DFT results

compound	space group	method	bulk modulus [GPa]
strontium aluminum antimonide (SrAlSb)	Pnma	r2SCAN+rVV10	42
intermetallic Ta2Nb5Al	I4/mmm	r2SCAN meta-GGA	173
intermetallic Zr4TiZn3	P4/mmm	r2SCAN meta-GGA	107
C12H30O24Sm2	P-1	r2SCAN+rVV10	22
intermetallic NiRhIr	C2/m	r2SCAN meta-GGA	266
intermetallic YCuZnAl2	I4mm	r2SCAN meta-GGA	96
Y4Zn2In5	P2/m	r2SCAN meta-GGA	62
intermetallic MgNbPd6	P4/mmm	r2SCAN meta-GGA	171
C8H9F8N4NiSb	P4/nmm	r2SCAN+rVV10	43
intermetallic Sc2Pd3Sn	P-3m1	r2SCAN meta-GGA	130
CsEr6CI12	R-3	r2SCAN+rVV10	23
BaBiO(BO3)	Pnma	r2SCAN meta-GGA	54
lithium cadmium gallium selenide (LiCd2GaSe4)	I-4	r2SCAN+rVV10	47
intermetallic Cu4Zn4Ga	I4/mmm	r2SCAN meta-GGA	126
SrNiSn2	Cmcm	r2SCAN meta-GGA	64
scandium zirconium niobium nitride (Sc3Zr2NbN6)	C2/m	r2SCAN meta-GGA	246
francium silver indium fluoride (Fr2AgInF6)	Fm-3m	r2SCAN meta-GGA	47
intermetallic Sc2IrCuAl4	Amm2	r2SCAN meta-GGA	117
titanium boride (Ti3B4)	Immm	r2SCAN meta-GGA	233
intermetallic NiCu3	Cmmm	r2SCAN meta-GGA	181
intermetallic RbAu4In2	I4/mcm	r2SCAN meta-GGA	64
Ti5PtSb2	I4/mcm	r2SCAN meta-GGA	134
intermetallic ZrNi4Cu	F-43m	r2SCAN meta-GGA	195
intermetallic PdPt6Zn2	C2/m	r2SCAN meta-GGA	225
EuPtSb	Pnma	r2SCAN meta-GGA	91
zirconium tin sulfide (Zr3SnS)	Pnma	r2SCAN meta-GGA	123
yttrium copper gold germanide (Y2CuAuGe2)	P3m1	r2SCAN meta-GGA	96
cesium lithium protactinium selenide (Cs2Li2PaSe4)	C2/m	r2SCAN+rVV10	31
intermetallic V2Ir3Al	P4/mmm	r2SCAN meta-GGA	262
C11H8BrNO3	P-1	r2SCAN+rVV10	14
intermetallic Mg5Pt4Zn4	I4/m	r2SCAN meta-GGA	98
barium hafnium zirconium oxide (Ba3HfZr2O9)	P-3m1	r2SCAN meta-GGA	166